r2SCAN+rVV10 gives RbAs [P2_12_12_1, No. 19] an elongation of the equilibrium crystal habit of 1.71, a degree of flatness of the equilibrium particle shape of 1, an area-weighted mean surface energy from the Wulff construction of 0.32 J/m^2 and an E_f of a 5 nm nanoparticle of -0.484 eV/atom.
r2SCAN meta-GGA predicts that BaCu4Ge2 [R-3m, No. 166] has an elongation of the equilibrium crystal habit of 1.06, a degree of flatness of the equilibrium particle shape of 1, a percentage of total facet area from the dominant form in the equilibrium morphology of 37 %, an area-weighted mean surface energy from the Wulff construction of 0.918 J/m^2, an E_f of a 5 nm nanoparticle of -0.093 eV/atom and a sphericity of the Wulff shape of 0.96.